Calculated properties

Calculations on the W3Nb5 (110) surface in P4/mmm, #123 (film 11.4 angstroms in thickness) with DFT (PBEsol) yield a surface energy per unit area of 2.79 J m-2.

Calculations on the (110) surface of Cs2AgRhF6 in Fm-3m (12.4 Å film) with hybrid DFT (HSE06) yield a surface energy per unit area of 0.33 J m-2.

Calculations on the PtRuP (110) surface in F-43m, #216 (film 7.8 angstroms in thickness) with r2SCAN+SOC yield a surface energy per unit area of 1.81 J m-2.

Calculations on the ZnCdS2 (010) surface in Cm, #8 (film 5.9 angstroms in thickness) with DFT (r2SCAN) yield a surface energy per unit area of 0.52 J m-2.

Calculations on the scandium monoxide (11-20) surface in R-3m, #166 (film 6.6 angstroms in thickness) with MACE-MPA-0+D3(BJ) (machine-learned potential) yield a surface energy per unit area of 0.98 J m-2.

Calculations on the MnWTa2 (001) surface in Pmma, #51 (film 8.8 angstroms in thickness) with hybrid DFT (HSE06) (remark: doubtful: it includes the strain energy of another functional's geometry) yield a surface energy per unit area of 3.25 J m-2.

Calculations on the (110) surface of BaPdP in I41md (12.4 Å film) with PET-MAD-S 1.6 (machine-learned potential) yield a surface energy per unit area of 0.75 J m-2.

With HISS+SOC, we obtain for the SrNa2O2 (11-20) surface in P-3m1, #164 (film 11.2 angstroms in thickness) (remark: doubtful: it includes the strain energy of another functional's geometry) a surface energy per unit area of 0.94 J m-2.

Calculations on the PdIr4Sc5 (110) surface in P4/mmm, #123 (film 6.7 angstroms in thickness) with DFT (PBEsol) yield a surface energy per unit area of 1.94 J m-2.

With PET-MAD-S 1.6 (machine-learned potential), we obtain for the Be2RaP2 (100) surface in I4/mmm, #139 (film 5.6 angstroms in thickness) a surface energy per unit area of 0.86 J m-2.

With r2SCAN+rVV10, we obtain for the Al2NiPtTi2 (11-20) surface in P-6m2, #187 (film 4.3 angstroms in thickness) a surface energy per unit area of 2.17 J m-2.

Calculations on the Ni3PtFe4 (11-20) surface in R3m, #160 (film 3.8 angstroms in thickness) with DFT (PBEsol) yield a surface energy per unit area of 2.45 J m-2.

Calculations on the B1 strontium sulfide (110) surface (film 4.2 angstroms in thickness) with DFT (r2SCAN) yield a surface energy per unit area of 0.78 J m-2.

With HSE12s, we obtain for the Nb2CN (110) surface in Cmc21, #36 (film 4.1 angstroms in thickness) (remark: doubtful: it includes the strain energy of another functional's geometry) a surface energy per unit area of 2.61 J m-2.

With DFT (r2SCAN), we obtain for the AuPd8Fe2 (110) surface in C2/m, #12 (film 11.2 angstroms in thickness) a surface energy per unit area of 1.77 J m-2.

Calculations on the (100) surface of MgCdS2 in P-4m2 (10.2 Å film) with r2SCAN+D4 yield a surface energy per unit area of 0.66 J m-2.

With DFT (PBEsol), we obtain for the (110) surface of MnCoPt2Ni2 in P2/m (13.7 Å film) a surface energy per unit area of 2.33 J m-2.

Calculations on the Rh3Zr3Hf2 (010) surface in Immm, #71 (film 11.7 angstroms in thickness) with DFT (PBEsol) yield a surface energy per unit area of 1.60 J m-2.

Calculations on the MoLuRa2O6 (110) surface in Fm-3m, #225 (film 11.8 angstroms in thickness) with PET-MAD-S 1.6 (machine-learned potential) yield a surface energy per unit area of 1.28 J m-2.

Calculations on the Nb3TiC3 (11-20) surface in R3m, #160 (film 4.6 angstroms in thickness) with HSEsol (remark: doubtful: it includes the strain energy of another functional's geometry) yield a surface energy per unit area of 3.45 J m-2.

Calculations on the ZnAu2Sc (110) surface in Fm-3m, #225 (film 9.2 angstroms in thickness) with HISS (remark: doubtful: it includes the strain energy of another functional's geometry) yield a surface energy per unit area of 1.17 J m-2.

Calculations on the Ga2RhSr6 (10-10) surface in P-62m, #189 (film 7.6 angstroms in thickness) with r2SCAN+SOC (remark: doubtful: it includes the strain energy of another functional's geometry) yield a surface energy per unit area of 0.52 J m-2.

Calculations on the V3Ti (001) surface in Cmcm, #63 (film 6.3 angstroms in thickness) with vdW-DF-C09 (remark: doubtful: it includes the strain energy of another functional's geometry) yield a surface energy per unit area of 2.73 J m-2.

Calculations on the (010) surface of Cd5ZnO6 in C2/m (14.7 Å film) with hybrid DFT (HSE06) yield a surface energy per unit area of 1.23 J m-2.